First-principles data

Zn3In2N4 (C2221); r2SCAN; formation energy: 0.03 eV/atom